r2SCAN predicts that Ba2EuTaO6 (R-3) has an elastic constant C15 of 12.1 GPa.
r2SCAN predicts that CaMn2Bi2 (P21/m) has an elastic constant C11 of 74.4 GPa, an elastic constant C12 of 25.1 GPa, an elastic constant C13 of 26.4 GPa, an elastic constant C22 of 79.3 GPa, an elastic constant C23 of 22.3 GPa and an elastic constant C33 of 66.3 GPa.
r2SCAN+rVV10 predicts that KC6O3NH2Cl2 (P-1) has an elastic constant C11 of 22.3 GPa, an elastic constant C12 of 16.0 GPa, an elastic constant C13 of 7.8 GPa, an elastic constant C22 of 21.0 GPa, an elastic constant C23 of 9.4 GPa and an elastic constant C33 of 32.6 GPa.
r2SCAN predicts that La2InSn8 (P4/mmm) has an elastic constant C11 of 75.5 GPa, an elastic constant C12 of 42.8 GPa, an elastic constant C13 of 34.2 GPa, an elastic constant C33 of 67.9 GPa, an elastic constant C44 of 10.9 GPa and an elastic constant C66 of 36.0 GPa.
r2SCAN+rVV10 gives C15H16O2S (P-1) an elastic constant C24 of -1.3 GPa, an elastic constant C25 of 0.5 GPa, an elastic constant C26 of -1.3 GPa, an elastic constant C34 of 3.7 GPa, an elastic constant C35 of 2.2 GPa and an elastic constant C36 of -0.4 GPa.
r2SCAN+U predicts that Mn3Ti3Sb2O16 (P1) has an elastic constant C11 of 247 GPa, an elastic constant C12 of 94.0 GPa, an elastic constant C13 of 81.3 GPa, an elastic constant C22 of 224 GPa, an elastic constant C23 of 76.9 GPa and an elastic constant C33 of 208 GPa.
r2SCAN predicts that BaCa2PdO5 (Immm) has an elastic constant C44 of 69.2 GPa, an elastic constant C55 of 75.0 GPa and an elastic constant C66 of 41.1 GPa.
r2SCAN+rVV10 gives C10H12FeN6O2PdS4 (P-1) an elastic constant C44 of 18.7 GPa, an elastic constant C55 of 3.6 GPa, an elastic constant C66 of 7.1 GPa, an elastic constant C14 of -0.2 GPa, an elastic constant C15 of -2.6 GPa and an elastic constant C16 of -0.2 GPa.
r2SCAN+rVV10 gives C16H11NO2 (P-1) an elastic constant C45 of 11.7 GPa, an elastic constant C46 of 6.9 GPa and an elastic constant C56 of 5.7 GPa.
r2SCAN+U predicts that Ca2MoF8 (C2/m) has an elastic constant C46 of 8.4 GPa.
r2SCAN gives Pb4ScSb3O13 (R3m) an elastic constant C11 of 253 GPa, an elastic constant C12 of 93.6 GPa, an elastic constant C13 of 81.6 GPa, an elastic constant C33 of 245 GPa, an elastic constant C44 of 71.5 GPa and an elastic constant C14 of 12.2 GPa.
r2SCAN+rVV10 predicts that C16H12N2O5Zn (P21) has an elastic constant C46 of -0.2 GPa.
r2SCAN+U+rVV10 predicts that Na2MnCl6 (R-3) has an elastic constant C11 of 40.9 GPa, an elastic constant C12 of 15.2 GPa, an elastic constant C13 of 9.4 GPa, an elastic constant C33 of 23.1 GPa, an elastic constant C44 of 9.2 GPa and an elastic constant C14 of 1.1 GPa.
r2SCAN+U gives NaLi3CoTeO6 (C2) an elastic constant C11 of 206 GPa, an elastic constant C12 of 68.7 GPa, an elastic constant C13 of 35.8 GPa, an elastic constant C22 of 200 GPa, an elastic constant C23 of 28.2 GPa and an elastic constant C33 of 182 GPa.
r2SCAN predicts that Sc2Pt3Cu2 (C2/m) has an elastic constant C11 of 195 GPa, an elastic constant C12 of 130 GPa, an elastic constant C13 of 92.5 GPa, an elastic constant C22 of 224 GPa, an elastic constant C23 of 93.8 GPa and an elastic constant C33 of 233 GPa.
r2SCAN predicts that HgSc(CO3)2 (P-1) has an elastic constant C45 of 1.3 GPa, an elastic constant C46 of 3.4 GPa and an elastic constant C56 of -6.7 GPa.
r2SCAN+rVV10 predicts that C8H20Cu3N2O14P4 (P-1) has an elastic constant C24 of 9.6 GPa, an elastic constant C25 of -12.1 GPa, an elastic constant C26 of -13.7 GPa, an elastic constant C34 of 6.6 GPa, an elastic constant C35 of -4.2 GPa and an elastic constant C36 of -5.1 GPa.
r2SCAN+rVV10 predicts that GePS (Pnna) has an elastic constant C11 of 88.3 GPa, an elastic constant C12 of 43.9 GPa, an elastic constant C13 of 13.7 GPa, an elastic constant C22 of 90.4 GPa, an elastic constant C23 of 10.2 GPa and an elastic constant C33 of 25.2 GPa.
r2SCAN predicts that La3AuGe3 (Imm2) has an elastic constant C44 of 30.9 GPa, an elastic constant C55 of 31.9 GPa and an elastic constant C66 of 54.2 GPa.
r2SCAN predicts that Tc3P (I-42m) has an elastic constant C11 of 423 GPa, an elastic constant C12 of 245 GPa, an elastic constant C13 of 178 GPa, an elastic constant C33 of 413 GPa, an elastic constant C44 of 81.1 GPa and an elastic constant C66 of 125 GPa.
r2SCAN+U gives CrTa2O5N (Pmn21) an elastic constant C11 of 490 GPa, an elastic constant C12 of 165 GPa, an elastic constant C13 of 166 GPa, an elastic constant C22 of 303 GPa, an elastic constant C23 of 210 GPa and an elastic constant C33 of 302 GPa.
r2SCAN+U gives Ni2Ge3O8 (C2/m) an elastic constant C46 of 7.3 GPa.
r2SCAN+rVV10 gives AlSbSe4 (C2/m) an elastic constant C44 of 40.0 GPa, an elastic constant C55 of 11.8 GPa, an elastic constant C66 of 4.9 GPa, an elastic constant C15 of -2.7 GPa, an elastic constant C25 of -0.9 GPa and an elastic constant C35 of -13.2 GPa.
r2SCAN gives Ir2In2Ga (Immm) an elastic constant C44 of 43.6 GPa, an elastic constant C55 of 62.7 GPa and an elastic constant C66 of 81.9 GPa.